Calculated properties

## Ba₄YMo₃O₁₂ (Immm)
r²SCAN+U results
mean Bader atomic volume of barium: 22.0 Å3
mean Bader atomic volume of yttrium: 11.3 Å3
mean Bader atomic volume of molybdenum: 10.1 Å3
mean Bader atomic volume of oxygen: 13.0 Å3

## YFeF₆ (R3̄)
r²SCAN+U results
B/G ratio: 0.46
longitudinal sound velocity: 3.24 km/s
S-wave velocity VS: 2.42 km/s
Debye velocity: 2.60 km/s
θD: 308 K
minimal lattice thermal conductivity (k_min): 0.71 W/mK

## C13H13N3O4 (Pc)
r²SCAN+rVV10 results
bulk modulus B: 16 GPa

## Ti₇Al (Fm3̄m)
r2SCAN results
ε′(633 nm): -1.7
ε2 at 633 nm: 19